First-principles data

With PBEsol, we obtain for LiScSn2O6 (space group R3) (+1.2% uniaxial strain along [0001]) a volume of 11.5 Å³ per atom.